First-principles data

r2SCAN run on Fe5Mn (P4/mmm) finished: ΔEf = 0.06 eV atom⁻¹
HSE06 run on ZnAlON (Pca21) finished: computed band gap Eg = 3.67 eV
r2SCAN run on TiVGaC (P-3m1) finished: incompressibility = 169 GPa
r2SCAN run on SnGaNi(100) surface (Pnma), ISPIN = 1 finished: surface energy per unit area = 0.91 J m-2
AFQMC on cohesion (with the RPA's size correction) run on AlLiGeS4 (I-4) finished: AFQMC cohesive energy = 4.09 eV atom⁻¹, correlation share of E_coh = 37 %
HSE06 run on MnMgTe2 (P-4m2) finished: ΔEf = -0.89 eV atom⁻¹
r²SCAN+rVV10 run on Sn2InFe3 (P6/mmm) finished: density = 8.03 g/cm³, decomposition energy ΔEd (compound minus competing phases) = 32 meV/atom, cohesive energy Ec = 4.03 eV atom⁻¹, Fermi-level density of states = 0.39 per eV per atom
r²SCAN+D4 run on C6H8O2N3Cl (P2_1/c) finished: G-modulus = 4 GPa, modulus of elasticity in tension = 11 GPa
r2SCAN run on AlAgSeS (Cc) finished: computed band gap Eg = 2.12 eV
HSE06 run on Li4O3H3Br (P2_1/m) finished: computed band gap Eg = 6.19 eV
r2SCAN run on half-Heusler ScNiBi (F-43m) finished: relative energy of the PbFCl-type structure = 182 meV/atom
r2SCAN run on WSrN3(01-1) surface (P1) (remark: may be polar) finished: surface energy per unit area = 1.25 J m-2